DFT results

Task: estimate the DFT-HSE06 result for a neutral oxygen vacancy defect (on the site with bonds of La 2.73, La 2.73, La 2.73, La 2.73, La 2.73, La 2.73 Å) in hexagonal La2O3 (q = 0) (remark: this method missed its lab check).
Answer: formation energy (against half a free O2 molecule) 6.22 eV

Task: estimate the DFT-r2SCAN result for a neutral F vacancy in YOF (rhombohedral, charge 0, unpaired electrons: 1) (remark: not checked against measurements).
Answer: formation energy (against half a free F2 molecule) 6.78 eV

Task: estimate the RPA+ on HSE06's orbitals result for a neutral O vacancy in Al2O3 (corundum, charge 0) (remark: this method missed its lab check).
Answer: formation energy (against half a free O2 molecule) 7.55 eV

Q: What does RPA+ on r2SCAN's orbitals give for the Schottky reaction creating one anion and one cation vacancy in rock-salt NaBr?
A: The formation energy (far apart and fully charged) is 2.09 eV.

Q: What does DFT-r2SCAN give for a neutral fluorine vacancy defect in fluorite-type BaF2 (q = 0, unpaired electrons: 1) (remark: not checked against measurements)?
A: The formation energy (against half a free F2 molecule) is 6.72 eV.

Q: What does RPA+ on HSE06's orbitals give for the Schottky reaction creating one anion and one cation vacancy in rock-salt NaF?
A: The formation energy (far apart and fully charged) is 3.05 eV.

Q: What does DFT-HSE06 give for the Schottky reaction creating one anion and one cation vacancy in rock-salt CaO (remark: not checked against measurements)?
A: The formation energy (far apart and fully charged) is 5.71 eV.

Q: What does RPA+ on r2SCAN's orbitals give for a neutral fluorine vacancy defect in rock-salt RbF (q = 0, unpaired electrons: 1) (remark: not checked against measurements)?
A: The formation energy (against half a free F2 molecule) is 6.42 eV.

Task: estimate the DFT-r2SCAN result for a neutral I vacancy in RbI (rock-salt, charge 0, unpaired electrons: 1) (remark: this method missed its lab check).
Answer: formation energy (against half a free I2 molecule) 4.01 eV

Task: estimate the DFT-r2SCAN result for a neutral fluorine vacancy defect in rock-salt KF (q = 0, unpaired electrons: 1) (remark: not checked against measurements).
Answer: formation energy (against half a free F2 molecule) 6.59 eV

Task: estimate the DFT-HSE06 result for a neutral O vacancy (on the site with bonds of Hf 2.12, Zr 2.15, Hf 2.24, Zr 2.26 Å) in HfZrO4 (ordered ferroelectric, charge 0) (remark: this method missed its lab check).
Answer: formation energy (against half a free O2 molecule) 6.18 eV

Task: estimate the RPA+ on r2SCAN's orbitals result for the Schottky reaction creating one anion and one cation vacancy in rock-salt BaO (remark: not checked against measurements).
Answer: formation energy (far apart and fully charged) 3.44 eV